Computed values

YScN2 [C2/m], C substituting for N (next to 2 Sc and 4 Y), 25% C; GGA-PBEsol; unit cell dimension a: 11.07 Å; cell parameter along the b axis: 3.318 Å; length of lattice vector c: 5.811 Å; average of the 6 shortest interatomic distances from the doping site: 2.405 Å; relative variation of the volume per atom: 2.633 %
Ru2B3 [P63/mmc], neutral Ru vacancy, 40-atom cell; r²SCAN; D(E) averaged from about 0.4 eV below to about 0.4 eV above EF: 0.196 states/eV per atom